Computed values

SevenNet-l3i5 (machine-learned potential) predicts that monoclinic ZnBi2F8 in C2/m has an energy of formation of -2.44 eV per atom.
PBEsol gives rhombohedral Zn2InGa3O8 in R-3m a volume of 10.9 Å³ per atom.
PET-MAD-S 1.6 (machine-learned potential) predicts that hexagonal Zr3RhZn3Ge2 in P-62m (remark: without LO-TO splitting) has a top optical phonon of 254 cm⁻¹.
PBEsol gives tetragonal Sr2Au2GeSi in P4mm (on the lattice of Sr2Rh2GeSi) a resistivity times mean free path, ρλ (along c) of 52.89 10⁻¹⁶ Ω m².
r²SCAN gives TaNiP in P63/mmc (on the lattice of HfNiP) (remark: doubtful: two programs disagree under PBEsol) a resistivity times mean free path, ρλ (in the basal plane) of 41.91 10⁻¹⁶ Ω m².
r²SCAN predicts that trigonal Ga2BP3 in P3m1 (-1.5% biaxial strain in the (0001) plane) has a volume of 16.9 Å³ per atom.
PBEsol gives orthorhombic Al2Ga2P2AsSb in Pmm2 a bulk modulus of 72 GPa.
r²SCAN predicts that tetragonal AuNiSn in P4/nmm has an energy of formation of -0.08 eV per atom.
N12 predicts that CdSiP2 in I-42d (+1% uniaxial strain along [100]) has an energy relative to the unstrained cell of 0.490 meV/atom and a uniaxial stress, positive in tension of 0.860 GPa.
PBEsol gives Ca4AsBiO in I4mm a lowest optical phonon at the zone centre (negative if imaginary) of 73.67 cm⁻¹.
MS-B86bl predicts that rhombohedral SrVO2 in R-3m (remark: not the ground state) has a largest spin moment on one atom of 2.561 μB.
PBEsol gives tetragonal SiGeO4 in I-4 (1 + 1 superlattice) a highest zone-centre vibration of the computed cell of 996.8 cm⁻¹.